We ran PBEsol+DMFT on Ru2B3 (P63/mmc) and found that its maximum long-time d-shell magnetic moment in the paramagnetic phase is 0.063 μB, its highest instantaneous on-site magnetic moment of the d electrons is 1.513 μB and its quasiparticle mass renormalization is 1.113. When TiSn4S10 (No. 164) is calculated with PBEsol+DMFT, the maximum long-time d-shell magnetic moment in the paramagnetic phase is 0.000 μB and the highest instantaneous on-site magnetic moment of the d electrons is 1.412 μB. We ran PBEsol+DMFT on Ag2Cu2CrTe4 (No. 12) (on the lattice of Na2Cu2CrTe4) and found that its maximum long-time d-shell magnetic moment in the paramagnetic phase is 3.630 μB and its highest instantaneous on-site magnetic moment of the d electrons is 3.814 μB. We ran PBEsol+DMFT on Rh2O3(II)-type ferric oxide and found that its maximum long-time d-shell magnetic moment in the paramagnetic phase is 4.720 μB and its highest instantaneous on-site magnetic moment of the d electrons is 4.745 μB.